GGA-PBEsol gives a Se atom occupying a Ge lattice site in zinc-blende GeSi (modeled as ordered, charge state q = +2) (remark: from a small supercell, whose images affect the defect strongly) a Se-Si bond length (4 nearest Si atoms) of 2.52 angstrom and a longitudinal force constant Φ_L(Se–Si) for the 4 Si atoms nearest to Se of 2.5 eV/Å².